HSE06 hybrid DFT gives a single N-for-O substitution in an amorphous oxide with cation composition In:Ga:Zn = 10:1:1 (at an O site originally bonded to Ga at 1.84 Å, Ga at 1.86 Å, Zn at 1.94 Å) (remark: a learned potential made the glass; not checked against measurements, and a related check on crystals missed; a single hole may be bound too weakly; one site in one model; includes a lasting rearrangement of the glass) a transition level below conduction band (+1/0) of 0.01 eV, a transition level below conduction band (0/-1) of -0.04 eV, a transition level above valence band (+1/0) of 2.12 eV and a transition level above valence band (0/-1) of 2.16 eV. HSE06 hybrid DFT predicts that H interstitial defect in amorphous Ga2O3 (180-atom sample no. 3) (remark: a learned potential made the glass; not checked against measurements; the RPA puts such levels lower in energy) has a transition level below conduction band (+1/-1, between each charge's most stable site, counting only the hydride at -1) of -0.28 eV and a transition level below conduction band (+1/-1, between each charge's most stable site) of -0.14 eV. DD-PBE0 predicts that a single Cl-for-O substitution in an amorphous oxide with cation composition In:Ga:Zn = 2:3:1 (at an O site originally bonded to Ga at 1.84 Å, Ga at 1.87 Å, In at 2.07 Å) (remark: a learned potential made the glass; not checked against measurements; one site in one model; the ion has left its site, so it's more like an interstitial near a neutral vacancy; includes a lasting rearrangement of the glass) has a transition level below conduction band (+1/-1) of -0.06 eV. HSE06 hybrid DFT gives N on O's site in amorphous In-Ga oxide (In:Ga = 1:2) (at an O site originally bonded to Ga at 1.86 Å, Ga at 1.87 Å, Ga at 2.06 Å) (remark: a learned potential made the glass; not checked against measurements, and a related check on crystals missed; a single hole may be bound too weakly; one site in one model) a transition level below conduction band (+1/0) of 1.19 eV, a transition level below conduction band (0/-1) of 0.99 eV, a transition level above valence band (+1/0) of 1.68 eV and a transition level above valence band (0/-1) of 1.87 eV. HISS gives O interstitial in low-density amorphous InGaZnO4 (5.24 g/cm³) (at a site where it rests at charge 0 as a peroxide ion, with O bonded to Ga at 1.91 Å, Ga at 1.95 Å, and O bonded to In at 2.17 Å) (remark: a learned potential made the glass; not checked against measurements, and a related check on crystals missed; one site in one model) a transition level below conduction band (0/-2) of 1.32 eV and a transition level above valence band (0/-2) of 2.15 eV. HSE06 (relaxed in HSE06) gives oxygen interstitial defect in amorphous In-Ga-Zn oxide of metal composition In:Ga:Zn = 2:1:1 (mean over sites) (remark: a learned potential made the glass; not checked against measurements, and a related check on crystals missed; the RPA puts such levels lower in energy) a transition level below conduction band (0/-2) of 0.88 eV. HSE06 (relaxed in HSE06) predicts that self-trapped holes (a peroxide at charge +2) in amorphous Ga-Zn oxide (Ga:Zn = 5:1) (on atoms within a few Å of an O site at the top of the valence band, originally bonded to Ga at 1.83 Å, Ga at 1.84 Å, Zn at 2.01 Å) (remark: a learned potential made the glass; not checked against measurements, and a related check on crystals missed; one site in one model; a lower form of another sort isn't counted) has a transition level below conduction band (+2/+1) of 2.06 eV, a transition level below conduction band (+1/0) of 3.27 eV, a transition level above valence band (+2/+1) of 1.60 eV and a transition level above valence band (+1/0) of 0.39 eV. HISS gives an interstitial O2 molecule in a-InGaZnO of composition In:Ga:Zn = 3:1:1 (at a site beside a void where it rests at charge 0 as a triplet O2 molecule, with O bonded to no metal, and O bonded to no metal) (remark: a learned potential made the glass; not checked against measurements, and a related check on crystals missed; one site in one model) a transition level below conduction band (0/-2) of 0.60 eV, a transition level below conduction band (0/-1) of 0.92 eV and a transition level below conduction band (-1/-2) of 0.28 eV. HISS gives oxygen interstitial defect in amorphous In-Ga-Zn oxide of metal composition In:Ga:Zn = 1:3:6 (at a site where it rests at charge 0 as a peroxide ion, with O bonded to Ga at 1.92 Å, Zn at 2.13 Å, Zn at 2.19 Å, and O bonded to Zn at 2.08 Å, Ga at 2.08 Å) (remark: a learned potential made the glass; not checked against measurements, and a related check on crystals missed; a single hole may be bound too weakly; one site in one model; a lower form of another sort isn't counted) a transition level below conduction band (0/-1) of 1.18 eV and a transition level above valence band (0/-1) of 2.31 eV. HISS predicts that F_O in a-In2O3 (at an O site originally bonded to In at 2.12 Å, In at 2.12 Å, In at 2.18 Å, In at 2.25 Å) (remark: a learned potential made the glass; not checked against measurements; one site in one model; the ion has left its site, so it's more like an interstitial near a neutral vacancy) has a transition level below conduction band (+1/-1) of -1.31 eV. DD-PBE0 gives a single F-for-O substitution in an amorphous oxide with cation composition In:Ga:Zn = 2:1:2 (at an O site originally bonded to Zn at 1.93 Å, Zn at 1.93 Å, In at 2.16 Å, In at 2.22 Å) (remark: a learned potential made the glass; not checked against measurements; one site in one model; includes a lasting rearrangement of the glass) a transition level below conduction band (+1/-1) of -0.56 eV. HSE06 hybrid DFT gives a single N-for-O substitution in an amorphous oxide with cation composition In:Ga:Zn = 1:2:1 (at an O site originally bonded to Ga at 1.84 Å, Ga at 1.93 Å, In at 2.10 Å, Zn at 2.30 Å) (remark: a learned potential made the glass; not checked against measurements, and a related check on crystals missed; the RPA puts such levels lower in energy; one site in one model) a transition level below conduction band (+1/-1) of 1.06 eV. DD-PBE0 predicts that the Cl-for-O substitution in amorphous In-Zn oxide with 1 In to every 1 Zn (at an O site originally bonded to In at 2.08 Å, In at 2.12 Å, In at 2.15 Å) (remark: a learned potential made the glass; not checked against measurements; one site in one model; may include the glass's own relaxation; includes a lasting rearrangement of the glass) has a transition level below conduction band (+1/-1) of -0.27 eV. HSE06 (relaxed in HSE06) predicts that a single N-for-O substitution in an amorphous oxide with cation composition In:Ga:Zn = 5:1:3 (at an O site originally bonded to Zn at 2.06 Å, In at 2.09 Å, In at 2.12 Å, In at 2.46 Å) (remark: a learned potential made the glass; not checked against measurements, and a related check on crystals missed; the RPA puts such levels lower in energy; one site in one model) has a transition level below conduction band (+1/-1) of 0.59 eV. HSE06 hybrid DFT predicts that an interstitial O2 molecule in a-InGaZnO of composition In:Ga:Zn = 1:1:4 (at a site beside a void where it rests at charge 0 as a triplet O2 molecule, with O bonded to no metal, and O bonded to Zn at 2.38 Å) (remark: a learned potential made the glass; not checked against measurements, and a related check on crystals missed; one site in one model) has a transition level below conduction band (0/-2) of 0.79 eV, a transition level below conduction band (0/-1) of 0.92 eV and a transition level below conduction band (-1/-2) of 0.66 eV. HSE06 hybrid DFT predicts that the N-for-O substitution in amorphous Ga-Zn oxide with 1 Ga to every 2 Zn (at an O site originally bonded to Zn at 1.95 Å, Zn at 1.97 Å, Zn at 2.00 Å, Zn at 2.02 Å) (remark: a learned potential made the glass; not checked against measurements, and a related check on crystals missed; the RPA puts such levels lower in energy; one site in one model) has a transition level below conduction band (+1/-1) of 1.01 eV.